With r²SCAN+SOC, we obtain for AlCuGa (P4/nmm) an average DOS within approximately ±0.4 eV of the Fermi level of 0.265 states/eV per atom.

Calculations on a neutral Ir-on-Cu antisite (Ir$_{Cu}$) in Al$_3$Cu$_2$Ir (P4/mmm) (pure-element reservoirs, 24-atom supercell) with GGA-PBEsol yield an E$_{form}$ of -1.73 eV.

With HSE, we obtain for HfIr$_2$W$_2$Zr (Imm2) a transverse acoustic velocity v$_T$ in polycrystalline form of 2.537 km s⁻¹ and a Debye temperature derived from elastic moduli of 326.7 K.

Calculations on a neutral vacancy on the Au sublattice (V$_{Au}$) (next to 5 In and 3 Sn) in Au$_4$In$_4$SbSn$_3$ (P1) (36 atoms/cell) with r²SCAN yield an average DOS within approximately ±0.4 eV of the Fermi level of 0.380 states/eV per atom.

With PBEsol+D3(BJ), we obtain for a neutral Be vacancy in BeSe (P4/nmm) (64-atom cell) (remark: doubtful: the moment doesn't fit the electron count, so bands are partly filled on this k-mesh) a net μ$_{spin}$ per cell of 1.188 μ_B and a largest local spin magnetic moment μ$_{spin}$ of 0.099 μ_B.

With r²SCAN, we obtain for AsIrZr(11$\bar{2}$0) surface (P$\bar{6}$m2) (t$_{film}$ = 6.5 Å) an E$_{vac}$ − E$_F$ of 4.03 eV.

Calculations on a neutral Se-on-S antisite (Se$_{S}$) (next to 4 Cd) in Cd$_4$HgS$_2$Se$_3$ (P1) (pure-element reservoirs, 30-atom supercell) with DFT-LDA (remark: doubtful: it includes the strain energy of another functional's geometry) yield an E$_{form}$ of 0.14 eV.

Calculations on Se$_2$TeZn$_3$ (P3m1) with DSH yield a computed widest band gap in the vicinity of the Fermi level of 1.856 eV and a computed occupied-unoccupied gap of 1.856 eV.

Calculations on Fe substituting for Cu in RhCu2Al4 (Cmmm) (1 in 8) with r²SCAN yield an average DOS within approximately ±0.4 eV of the Fermi level of 0.266 states/eV per atom and a spin polarisation of the electronic states near the Fermi level of -3.97 %.

With DFT-LDA, we obtain for a two-dimensional (2D) nanosheet of Sn$_2$Te$_3$ (R$\bar{3}$m) (3L) an E$_{vac}$ − E$_F$ of 5.01 eV.

Calculations on the (100) surface of Al2SSe2 (Imm2) (11.4 Å film) with DFT-LDA yield a conduction band minimum below the vacuum level of 4.08 eV.

Calculations on MoSe$_3$TaTe (Pmm2) with OFR2 yield an average DOS within approximately ±0.4 eV of the Fermi level of 0.611 states/eV per atom.

Calculations on AgHfZn (P4/nmm) with r²SCAN yield a cell parameter a of 3.145 Å and a c-axis length of 10.75 Å.

With r²SCAN, we obtain for GeNiSr$_2$ (R3m) an atomic volume of 31.7 A^3/atom.

With HSEsol, we obtain for the (11$\bar{2}$0) surface of magnesium metastannate (MgSnO$_3$) (R3c) (t$_{film}$ = 7.9 Å) a computed min. direct gap of 2.714 eV.

With MACE-MPA-0 (machine-learned potential), we obtain for an As-for-Sn substitution (As$_{Sn}$) in Au$_2$SnU (R$\bar{3}$m) (1 in every 8 substituted) a ΔE$_{sub}$ of 0.63 eV.

Calculations on AlSe$_8$V$_4$(001) surface (F$\bar{4}$3m) (t$_{film}$ = 15.1 Å) with PBEsol+DMFT yield a largest screened d-shell local moment in the paramagnetic phase of 2.395 μ_B and an instantaneous d-shell moment (maximum over sites) of 2.757 μ_B.

With r²SCAN, we obtain for a neutral vacancy on the Ga sublattice (V$_{Ga}$) in Ga$_2$In$_3$N$_5$ (Imm2) (30 atoms/cell) a net μ$_{spin}$ per cell of 3 μ_B.

Calculations on the (100) surface of Mg5In (Amm2) (6.5 Å film) with r²SCAN+SOC (remark: doubtful: it includes the strain energy of another functional's geometry) yield a surface formation energy of 0.76 J/m^2.

With HSE, we obtain for aluminium tetraoxycarbide (Al$_4$CO$_4$) (Cmc2$_1$) a computed widest band gap in the vicinity of the Fermi level of 5.211 eV and a computed occupied-unoccupied gap of 5.211 eV.

With optB88-vdW, we obtain for La$_2$NbO$_8$Ta (C2) (remark: doubtful) a hole eff. mass (directional harmonic avg.) of 1.971 m0.

Calculations on In$_6$Ni$_3$Pd(11$\bar{2}$0) surface (P3m1) (t$_{film}$ = 6.6 Å) with GGA-PBEsol yield a computed energy gap of 0.00 eV.

Calculations on a neutral N vacancy in Ca2NH (Fd-3m) (32-atom cell, from the pure elements) with r²SCAN yield an E$_{form}$ of 3.53 eV.

With GGA-PBEsol, we obtain for neutral interstitial N (N$_{i}$) in AlInN$_2$ (Pmn2$_1$) (32 atoms/cell) a net μ$_{spin}$ per cell of 1 μ_B and a largest local spin magnetic moment μ$_{spin}$ of 0.296 μ_B.